First-principles data

Within DFT (r2SCAN), the (10-10) surface of YF3 [P63/m] is found to have an ionization energy of 9.46 eV.
a PbCa2I6(0001) slab [P-31m] was studied in rev-vdW-DF2, where its ionization energy equals 6.56 eV.
Within DFT (r2SCAN), an Al2LiPN4(101) slab [I-42m] is found to have an ionization energy of 4.61 eV.
a Sn2HfS6(0001) slab [P-31m] was studied in r²SCAN+rVV10, where its ionization energy equals 7.03 eV.
a TaNa3I2F6(001) slab [P-1] was studied in r²SCAN+rVV10, where its ionization energy equals 6.45 eV.
a CuNaTe(10-11) slab [P63/mmc] was studied in r²SCAN+rVV10, where its ionization energy equals 3.61 eV.
Within r²SCAN+rVV10, a Pt2PdCs2S4(001) slab [Fmmm] is found to have an ionization energy of 3.46 eV.
Within r²SCAN+rVV10, a CuBaSb(10-10) slab [P63/mmc] is found to have an ionization energy of 3.45 eV.
a LaSF(001) slab [P4/nmm] was studied in r²SCAN+D4, where its ionization energy equals 6.57 eV.
Within DFT (r2SCAN), the (001) surface of Ce2N2Te [I4/mmm] is found to have an ionization energy of 5.89 eV.
Within r²SCAN+rVV10, an AlCaTeI3(001) slab [P21/m] is found to have an ionization energy of 6.06 eV.
Within r²SCAN+rVV10, a ZnCdSeS(11-20) slab [P3m1] is found to have an ionization energy of 6.14 eV.